Simulation summary

rutile GeO2 [P42/mnm], Ge-site Al complexed with Ge-site Ga (Al(Ge)–Ga(Ge)), charge -1, spin 1/2, about Cs symmetry, nucleus: Ge with 6 O at 1.83 to 1.95 Å, 1.95 Å from the atom with the most spin by DD-PBE0 on HSE06 geometries => ⁷³Ge quadrupolar coupling constant 22.9 MHz, Voronoi spin population of the atom -0.008 electrons